near-interfacial V_O defect containing 2 added H atoms, a-HfO2 on a-In3GaZn2O8, distance from interface 1 into the amorphous In3GaZn2O8: 2.9 Å by r2SCAN (remark: one site in one model; includes a wider rearrangement of the stack; a lower structure may be missing; the passivant doesn't stay bonded at the defect; not checked against measurements) -> H binding energy, positive when bound, referenced to 2 separate H_i 6.3 Å into a-In3GaZn2O8, EF at the VBM of a-In3GaZn2O8 -0.87 eV, energy gained by binding 2 separate interstitial H atoms from 6.3 Å into a-In3GaZn2O8 (positive if bound), EF at the middle of the a-In3GaZn2O8 band gap -0.87 eV